DFT results

PdNa2O2 (space group Immm, orthorhombic) | r²SCAN | energy of formation: -1.24 eV/atom
SnCdRbCs (space group P2_1/m, monoclinic) | r²SCAN | energy of formation: -0.29 eV/atom
Pd5ScSe (space group P4/mmm, tetragonal) | r²SCAN | energy of formation: -0.62 eV/atom
FeMn3Cl8 (space group C2/m, monoclinic) | r²SCAN+U+rVV10 | energy of formation: -1.53 eV/atom
CaCsI2Cl (space group P4/mmm, tetragonal) | r²SCAN+rVV10 | energy of formation: -2.11 eV/atom
Ga3AuPd2Mg3 (space group P-62m, hexagonal) | r²SCAN | energy of formation: -0.51 eV/atom
Fe2NaKBr8 (space group P-3, trigonal) | r²SCAN+U+rVV10 | energy of formation: -1.06 eV/atom
CsCl-type TlY (space group Pm-3m, cubic) | r²SCAN | energy of formation: -0.46 eV/atom
Cr2YLuO8 (space group F222, orthorhombic) | r²SCAN+U | energy of formation: -2.77 eV/atom
MgCaSrSbAs (space group Cmc2_1, orthorhombic) | r²SCAN+rVV10 | energy of formation: -1.13 eV/atom
PtAgLiF6 (space group P-31c, trigonal) | r²SCAN | energy of formation: -1.89 eV/atom
VNpCaO6 (space group P2_1/c, monoclinic) | r²SCAN+U | energy of formation: -3.01 eV/atom